We ran HSE06 hybrid DFT on Er on In's site in bixbyite In2O3 (Ia-3) (C2-symmetric In site, neutral) and found that its d(Er–O) for the 2 closest O atoms is 2.18 Å, its longitudinal force constant Φ_L(Er–O) for the 2 O atoms nearest to Er is 5.6 eV/Å², its Er–O distance (3rd to 4th nearest O atoms) is 2.23 Å, its Er–O bond-stretching force constant k (3rd–4th closest O atoms) is 4.8 eV/Å², its d(Er–O) for the 5th–6th nearest O atoms is 2.28 Å and its Er–O stretching force constant for the 5th to 6th nearest O atoms is 3.2 eV/Å².